Sr$_{2}$Pd$_{4}$In$_{3}$ in Cmce, orthorhombic by r²SCAN -> reflectance (450 nm) 50 %, reflectance (550 nm) 58 %, reflectance (633 nm) 63 %, reflectance (650 nm) 64 %
BaIr$_{6}$Al$_{12}$ in R$\bar{3}$m, rhombohedral by r²SCAN -> reflectance (450 nm) 44 %, reflectance (550 nm) 41 %, reflectance (633 nm) 37 %, reflectance (650 nm) 35 %
Ta$_{6}$Nb$_{5}$Rh in Immm, orthorhombic by r²SCAN -> reflectance (450 nm) 53 %, reflectance (550 nm) 57 %, reflectance (633 nm) 62 %, reflectance (650 nm) 63 %
Ti2CuGa in P4/mmm by r²SCAN -> reflectance (450 nm) 48 %, reflectance (550 nm) 49 %, reflectance (633 nm) 48 %, reflectance (650 nm) 48 %
MgScZrS$_{4}$ in Imma, orthorhombic by r²SCAN -> reflectance (450 nm) 23 %, reflectance (550 nm) 16 %, reflectance (633 nm) 13 %, reflectance (650 nm) 12 %
BaCu in R$\bar{3}$m, rhombohedral by r2SCAN+rVV10 -> reflectance (450 nm) 38 %, reflectance (550 nm) 53 %, reflectance (633 nm) 70 %, reflectance (650 nm) 70 %
AgCu$_{3}$Ni$_{4}$O$_{12}$ in Im$\bar{3}$, cubic by r2SCAN+U -> reflectance (450 nm) 31 %, reflectance (550 nm) 33 %, reflectance (633 nm) 38 %, reflectance (650 nm) 40 %
VFePd$_{6}$ in P4/mmm, tetragonal by r²SCAN -> reflectance (450 nm) 67 %, reflectance (550 nm) 63 %, reflectance (633 nm) 66 %, reflectance (650 nm) 67 %
Au$_{6}$GaGe in P$\bar{1}$, triclinic by r²SCAN -> reflectance (450 nm) 63 %, reflectance (550 nm) 66 %, reflectance (633 nm) 67 %, reflectance (650 nm) 68 %
Ca$_{3}$Sn$_{2}$N$_{2}$ in P2$_{1}$/m, monoclinic by r²SCAN -> reflectance (450 nm) 34 %, reflectance (550 nm) 36 %, reflectance (633 nm) 35 %, reflectance (650 nm) 34 %
Sr$_{6}$Au$_{5}$P in Immm, orthorhombic by r²SCAN -> reflectance (450 nm) 32 %, reflectance (550 nm) 42 %, reflectance (633 nm) 50 %, reflectance (650 nm) 51 %
ordered Mg$_{2.5}$Zn$_{0.5}$Ga$_{2}$ in P4/mmm, tetragonal by r²SCAN -> reflectance (450 nm) 69 %, reflectance (550 nm) 75 %, reflectance (633 nm) 93 %, reflectance (650 nm) 94 %
Ti$_{4}$Rh$_{5}$Ga in P4/mmm, tetragonal by r²SCAN -> reflectance (450 nm) 49 %, reflectance (550 nm) 44 %, reflectance (633 nm) 41 %, reflectance (650 nm) 41 %
V$_{2}$Fe$_{3}$ in I4/mmm, tetragonal by r²SCAN -> reflectance (450 nm) 52 %, reflectance (550 nm) 49 %, reflectance (633 nm) 50 %, reflectance (650 nm) 51 %
La$_{2}$Rh$_{3}$ZnSi$_{4}$ in P$\bar{4}$m2, tetragonal by r²SCAN -> reflectance (450 nm) 42 %, reflectance (550 nm) 50 %, reflectance (633 nm) 51 %, reflectance (650 nm) 53 %
Ca$_{2}$Rh$_{4}$CuSb$_{3}$ in P$\bar{4}$m2, tetragonal by r²SCAN -> reflectance (450 nm) 50 %, reflectance (550 nm) 51 %, reflectance (633 nm) 53 %, reflectance (650 nm) 55 %
Ga$_{2}$SnSb in I$\bar{4}$2d, tetragonal by r2SCAN+rVV10 -> reflectance (450 nm) 35 %, reflectance (550 nm) 29 %, reflectance (633 nm) 30 %, reflectance (650 nm) 29 %
Ca$_{2}$Zn$_{6}$Ge$_{3}$ in P$\bar{6}$2m, hexagonal by r²SCAN -> reflectance (450 nm) 58 %, reflectance (550 nm) 52 %, reflectance (633 nm) 48 %, reflectance (650 nm) 47 %
SrRh2Ge in Cmcm by r²SCAN -> reflectance (450 nm) 44 %, reflectance (550 nm) 47 %, reflectance (633 nm) 50 %, reflectance (650 nm) 51 %
TlEuS$_{2}$ in R$\bar{3}$m, rhombohedral by r2SCAN+rVV10 -> reflectance (450 nm) 20 %, reflectance (550 nm) 14 %, reflectance (633 nm) 13 %, reflectance (650 nm) 12 %
La$_{2}$CoPtC in P4/mmm, tetragonal by r²SCAN -> reflectance (450 nm) 43 %, reflectance (550 nm) 50 %, reflectance (633 nm) 54 %, reflectance (650 nm) 54 %
La$_{2}$Rh$_{4}$ZnGe$_{3}$ in P$\bar{4}$m2, tetragonal by r²SCAN -> reflectance (450 nm) 49 %, reflectance (550 nm) 52 %, reflectance (633 nm) 51 %, reflectance (650 nm) 51 %
Ca2AuN in Cmcm by r²SCAN -> reflectance (450 nm) 46 %, reflectance (550 nm) 44 %, reflectance (633 nm) 45 %, reflectance (650 nm) 45 %
Rb$_{2}$NiBr$_{4}$Cl$_{2}$ in I4/mmm, tetragonal by r2SCAN+U+rVV10 -> reflectance (450 nm) 16 %, reflectance (550 nm) 12 %, reflectance (633 nm) 6 %, reflectance (650 nm) 5 %